When a (10-10)-oriented Pb<sub>3</sub>SeTe<sub>2</sub> surface [P-3m1] (15.8 Å slab) is calculated with PBE, the surface energy γ is 0.30 J m⁻². We ran PET-OMAD-S (machine-learned potential) on a (110)-oriented chalcopyrite LiInTe<sub>2</sub> surface (4.6 Å slab) and found that its surface energy γ is 0.21 J m⁻². We ran PBEsol on the (001) surface of NaH [Fm-3m] (12.0 Å film) and found that its surface energy γ is 0.24 J m⁻². We ran r²SCAN on a (001)-oriented tetragonal WSi<sub>2</sub> surface [I4/mmm] (3.9 Å slab) (remark: doubtful: it includes the strain energy of another functional's geometry) and found that its surface energy γ is 2.58 J m⁻². When a (0001)-oriented Zr<sub>3</sub>N<sub>2</sub> surface [R-3c] (7.9 Å slab) is calculated with PET-MAD-S 1.6 (machine-learned potential), the surface energy γ is 2.58 J m⁻². When a (010)-oriented SnSiO<sub>4</sub> surface [Cmmm] (16.1 Å slab) is calculated with r²SCAN, the surface energy γ is 1.47 J m⁻². When the (010) surface of TiIrO4 [Cmmm] (6.5 Å film) is calculated with PBE, the surface energy γ is 0.75 J m⁻². As measured, Si3N4 (phase not stated) has a mean surface energy of 1.8 J/m² (clean powder). When a (0001)-oriented β-Si<sub>3</sub>N<sub>4</sub> surface [P6<sub>3</sub>/m] (4.4 Å slab) is calculated with LDA (remark: doubtful: it includes the strain energy of another functional's geometry), the surface energy γ is 3.38 J m⁻². We ran PBEsol+D3 on the (010) surface of MgCd3S4 [P21/m] (5.7 Å film) (remark: doubtful: it includes the strain energy of another functional's geometry) and found that its surface energy γ is 1.22 J m⁻². In the lab, ZnTe (F-43m) shows a surface energy of 0.56 J/m² ((110) face, fracture energy, fracture experiments). We ran MACE-MPA-0 (machine-learned potential) on a (10-10)-oriented ZnTe surface [P6<sub>4</sub>22] (9.9 Å slab) and found that its surface energy γ is 0.21 J m⁻². We ran PW91 on the (10-10) surface of WN [P63mc] (7.5 Å film) (remark: doubtful: it includes the strain energy of another functional's geometry) and found that its surface energy γ is 1.26 J m⁻². We ran PET-OMat-S (machine-learned potential) on a (001)-oriented MnP-type NiGe surface (8.5 Å slab) and found that its surface energy γ is 1.25 J m⁻².